DFT results

ZnInAsTe [R3m, No. 160] by DFT-HSE06 -> calculated minimum direct energy gap 0.906 eV
La<sub>3</sub>ScO<sub>6</sub> [Amm2, No. 38] by HSE12s+SOC -> calculated minimum direct energy gap 5.410 eV